Simulation summary

Within hybrid DFT (HSE06), Ag substituting for Al (site 1 of 2) in D022 NbAl3 in I4/mmm (1 in 27) is found to have a substitution energy E_sub of 1.83 eV.

Within DFT (r2SCAN), Se substituting for P (site 2 of 3) in In6P3AsSb2 in Pm (1 in 6) (remark: doubtful) is found to have a substitution energy E_sub of -0.17 eV.

Nb substituting for Ta in Ti3TaIn2 in P4/mmm (1 in 4) was studied in PET-OMAD-S (machine-learned potential), where its substitution energy E_sub equals -0.10 eV.

Within DFT-PBEsol, an antimony-on-silicon substitution (Sb_Si) (site 1 of 4) in triclinic Sn4Si4C3Ge5 in P1, no. 1 (1 in 8) (remark: doubtful: it relaxed to a cell whose proportions differ from the given one's by over 8%) is found to have a substitution energy E_sub of 0.35 eV.